Calculated properties

Compound, Symmetry, Case, Method, Remark, Result
CuGa2AsS2, I-4m2, -, DFT-PBEsol, -, min. optical phonon freq. at Γ (imag. as negative) 67.08 1/cm
Sr3Ga2Cu2O5Se2, #139, [100] axis strained uniaxially by -0.5%, DFT-r2SCAN, -, V/N 15.0 Å³ per atom
cadmium silicon diphosphide chalcopyrite, -, -, OFR2, -, electron effective mass m* 0.35 mₑ
La4Zn4SiGe3, #5, -, SG4, -, V/N 22.1 Å³ per atom
LiZnGe, #194, -, OFR2, -, computed VBM–CBM gap 0.00 eV
AgCuAl2S4, #121, at a pressure of 20 GPa, DFT-PBEsol, -, electron effective mass m* 0.49 mₑ
Ruddlesden–Popper Ba3Hf2S7, #139, applied [110]–[001] shear of +1.2%, SevenNet-0 (machine-learned potential), -, energy difference ΔE with respect to the unstrained lattice 0.235 meV/atom; shear stress τ 0.230 GPa
Ga6PAs5, Cm, "-3% biaxial strain in the (010) plane, other dimensions held", HSE06@PBE, -, computed minimum direct energy gap 1.692 eV
ScCuOS, #166, -, DFT-PBEsol, -, V/N 13.3 Å³ per atom
HfZr2Ni4Ge4, #71, [100] axis strained uniaxially by +1%, DFT-r2SCAN, -, DOS near EF (about ±0.4 eV) 0.403 states/eV per atom; energy difference ΔE with respect to the unstrained lattice 1.062 meV/atom; uniaxial stress (tension positive) 2.257 GPa
C6H8N10O10, #2, at a pressure of 1.5 GPa, HSE06+D3, -, distance from H to its farthest first-shell neighbor 1.027 Å; change in cell volume -7.007 %
BeO, P42/mnm, "-3% uniaxial strain along [100], other dimensions held", r²SCAN-L, -, electron effective mass m* 0.61 mₑ
Y3Ni2AuAl3, #189, -, SevenNet-0 (machine-learned potential), -, bulk modulus B0 87 GPa
TaRh6Au2, #71, -, DFT (LDA), -, DOS near EF (about ±0.2 eV) 1.161 states/eV per atom
CdScAlS2Te2, #5, -, DFT-r2SCAN, -, electron effective mass m* 0.88 mₑ
LaIrSbO6, #149, -, SevenNet-l3i5 (machine-learned potential), without LO-TO splitting, highest Γ-point phonon frequency 633 1/cm
Fe2Al3, #164, -, DFT (LDA), not the ground state; doubtful; without LO-TO splitting, highest Γ-point phonon frequency 415 1/cm
Ga8Pb, I4/mmm, -, SevenNet-l3i5 (machine-learned potential), -, min. optical phonon freq. at Γ (imag. as negative) -31.75 1/cm
TiSi2O6, C2, -, rigid-ion Morse (force field), -, V/N 14.4 Å³ per atom
Ni3SbI3, Pm, -, PBEsol+DMFT, -, max. long-lived d moment (PM state) 0.826 μB; maximum instantaneous local moment of a d shell 1.074 μB; quasi-particle mass in units of the bare band mass 4.139
C2H18CdN2O12S2, #2, -, rVV10, -, computed VBM–CBM gap 4.38 eV
CaRh3Ge2, #191, [0001] axis strained uniaxially by -3%, OFR2, doubtful, energy difference ΔE with respect to the unstrained lattice 13.27 meV/atom
LuInCr2O8, #164, -, DFT-HSE06, -, electron effective mass m* 1.22 mₑ
TiCo5, #216, same cell size and shape as HfCo5, LAK, doubtful, DOS near EF (about ±0.2 eV) 0.986 states/eV per atom; near-EF spin polarization -42.05 %; largest local magnetic moment (spin contribution) 2.051 μB
Cu3AgZn2Si2Te8, #5, +0.5% equibiaxial strain in (010), DFT-PBEsol, -, strong optical absorption onset E_onset at 10 μm⁻¹ 1.195 eV; optical reflectivity at a wavelength of 589 nm 33.13 %; index of refraction at 589 nm 3.500; 589 nm extinction coefficient 0.828; index of refraction at 193 nm 1.414; 193 nm extinction coefficient 2.245
Co5Pd2, #12, -, EAM (force field), -, bulk modulus B0 178 GPa
PdSnSe4, #12, initialized in the P-1 phase, SCAN+rVV10, -, structural energy difference relative to the C2/m form 0.01 meV/atom
BaAg2SnSe3Te, #1, -2% equibiaxial strain in (001), DFT-r2SCAN, -, V/N 29.4 Å³ per atom
Ta3ReS6Se2, #44, -, mBEEF, -, DOS near EF (about ±0.4 eV) 0.356 states/eV per atom
L12 PtCo3, -, -0.8% equibiaxial strain in (110), DFT-PBEsol, -, density 13.32 g/cc; average distance from each atom to its closest neighbor 2.529 Å; minimum first-shell distance around Pt 2.529 Å; distance from Pt to its farthest first-shell neighbor 2.563 Å; strain along the (110) plane normal 0.561 %
Ti2HfZrRh12, #139, same cell size and shape as Sc2HfZrRh12, DFT-r2SCAN, -, average distance from each atom to its closest neighbor 2.724 Å; Ti-site bond length averaged over the 12 nearest neighbours 2.744 Å
MoAg4, #87, -, vdW-DF2, -, magnetization M 0.57 μ_B/atom